Compound  Symmetry  System  Theory  Remark  Result
intermetallic Mg2Pd4In3  P-3m1  Au dopant on a Pd site (Au_Pd) (14-fold site), sublattice concentration 1/16  DFT-HSE06  -  density of electronic states g(E) within roughly 0.4 eV on either side of the Fermi level 0.279 states/eV per atom
tantalum tungsten titanium carbide Ta2WTiC4  -  (100)-oriented slab, approximately 9 Å thick, with Zr on the outermost Ti sites  DFT-HSE06  -  vacuum work function 3.32 eV
Ag3Cu2Al3  P3m1  neutral Al-on-Cu antisite (next to 3 Ag and 9 Cu), 32-atom cell  AM05  -  density of electronic states g(E) within roughly 0.4 eV on either side of the Fermi level 0.311 states/eV per atom
calcium palladium silver arsenide Ca2Pd3AgAs4  P-4m2  neutral native Ag interstitial (Ag_i), 40-site supercell  r2SCAN+D3(BJ)-ATM+SOC  -  density of electronic states g(E) within roughly 0.4 eV on either side of the Fermi level 0.335 states/eV per atom
intermetallic Rh4NiZn  C2/m  (010) surface, slab thickness = 3.9 Å  DFT-r2SCAN  -  surface energy σ 2.43 J m-2
MgAu6  P4/mmm  neutral Au vacancy (12-fold site), 28-atom cell, Mg-rich  r2SCAN+SOC  doubtful: it includes the strain energy of another functional's geometry  ΔE_f 0.20 eV
barium calcium lanthanum nitride BaCa3La2N4  Pm  -  vdW-DF2  -  density of electronic states g(E) within roughly 0.4 eV on either side of the Fermi level 0.254 states/eV per atom; mixing energy relative to Ca2LaN2 and Ba2LaN2 in the R-3m structure 9.734 meV/atom
intermetallic V3Pt4Ni  Pmmm  -  DFT-r2SCAN  -  density of electronic states g(E) within roughly 0.4 eV on either side of the Fermi level 0.952 states/eV per atom
intermetallic TaNbSn  I4mm  -  HSEsol  -  theoretical band gap 0.00 eV
Cu2ZnSnSeTe3  Cm  (010) surface, slab thickness = 8.5 Å  DFT-PBEsol  -  surface energy σ 0.44 J m-2
intermetallic La4ZnAl2  R-3m  (10-11) surface, slab thickness = 4.5 Å  mBEEF  -  density of electronic states g(E) within roughly 0.2 eV on either side of the Fermi level 1.382 states/eV per atom
sodium indium oxide Na5InO4  Pmmn  (010) surface, slab thickness = 3.8 Å  DFT (LDA)  -  VBM depth below vacuum 3.79 eV
intermetallic Ca3Pt8In  R3m  Sn dopant on an In site (Sn_In), sublattice concentration 1/4  r2SCAN+SOC  doubtful: it includes the strain energy of another functional's geometry  ΔE_sub 0.58 eV
EuOBr  P4/nmm  (101) surface, slab thickness = 10.6 Å  DFT-PBEsol  -  density of electronic states g(E) within roughly 0.2 eV on either side of the Fermi level 1.740 states/eV per atom; spin polarization P close to the Fermi level 99.99 %; largest single-site spin moment (m_max) 6.126 Bohr magnetons
MgLa2GeO6  R-3  Cu substituting for Ge, 1 in 4  PBEsol+SOC  -  net spin magnetization integrated over the cell 0.992 Bohr magnetons; largest single-site spin moment (m_max) 0.434 Bohr magnetons; largest single-atom μ_orb (magnitude) 0.032 Bohr magnetons
YNbSi  I4/mmm  (100) surface, 3.9 Å film  HISS  -  density of electronic states g(E) within roughly 0.2 eV on either side of the Fermi level 1.105 states/eV per atom
intermetallic Ta4Mn5Al  P4/mmm  neutral Al vacancy defect (Vac_Al), 40-atom supercell, referenced to the pure elements  DFT-r2SCAN  doubtful: the reference from which the result counts may be unsound  ΔE_f 2.14 eV
intermetallic Mn5Ir  P-62m  (10-10) surface, slab thickness = 15.1 Å  DFT-HSE06  doubtful: it includes the strain energy of another functional's geometry  surface energy σ 2.92 J m-2
ScNbO4  Cmcm  -  DFT-r2SCAN  -  lowest photon energy hν with α ≥ 10 μm⁻¹ 4.942 eV; reflectivity R(λ = 589 nm) 12.65 %; index of refraction at 589 nm 2.104; imaginary refractive index (589 nm) 0.000; index of refraction at 193 nm 2.335; imaginary refractive index (193 nm) 1.245
Ge7S3Se4  Cm  neutral Ge vacancy (site 5 of 7), 42-atom cell, from the pure elements  DFT-PBEsol  -  ΔE_f 0.50 eV
intermetallic Mo2RuNi  I4/mmm  (100) surface, slab thickness = 3.8 Å  DFT-PBEsol  -  surface energy σ 3.00 J m-2
cobalt chromium phosphide CoCrP2  P2_1/m  -  DFT (LDA)  -  theoretical band gap 0.00 eV
barium copper phosphide BaCu4P2  R-3m  (10-11) surface, slab thickness = 3.4 Å  DFT-r2SCAN  -  density of electronic states g(E) within roughly 0.2 eV on either side of the Fermi level 0.370 states/eV per atom
Ta2Ga2O2BrCl7  P1  -  r2SCAN+rVV10  doubtful: it includes the strain energy of another functional's geometry  enthalpy of formation -1.68 eV atom⁻¹
Sn4SO2Se3Te2  Pm  -  DFT-r2SCAN  doubtful: it includes the strain energy of another functional's geometry  enthalpy of formation -0.51 eV atom⁻¹
intermetallic DyAgCu4  I-4m2  -  DFT-HSE06  -  density of electronic states g(E) within roughly 0.4 eV on either side of the Fermi level 0.378 states/eV per atom; spin polarization P close to the Fermi level -11.46 %; largest single-site spin moment (m_max) 5.077 Bohr magnetons
tantalum niobium tungsten sulfide TaNbW2S8  P-6m2  -  TM  -  density of electronic states g(E) within roughly 0.4 eV on either side of the Fermi level 0.353 states/eV per atom
lithium aluminum gallium oxide Li3AlGa2O6  C2/m  -  GW (G0W0@PBE)  -  theoretical band gap 6.76 eV
strontium magnesium tin nitride SrMg3SnN4  Cm  neutral N vacancy defect (Vac_N) (site 3 of 4), 27-atom supercell, referenced to the pure elements  DFT-PBEsol  -  ΔE_f 2.92 eV
HgGa2Po4  I-42m  -  DFT-PBEsol  -  incompressibility 33 GPa
intermetallic Fe5Al2  R-3m  -  PBEsol+DMFT  -  largest screened d-shell local moment in the paramagnetic phase 2.281 Bohr magnetons; largest unscreened (instantaneous) d-shell local moment 2.588 Bohr magnetons
intermetallic Rh6NiPt  Cmmm  -  DFT-r2SCAN  -  incompressibility 266 GPa